Calculated properties

We ran r²SCAN on Ba₃Nb₂VO₉ (P3̄m1) and found that its heat of formation is -3.15 eV per atom.

We ran r2SCAN+U on PbCdV₂O₈ (C2/m) and found that its heat of formation is -1.89 eV per atom.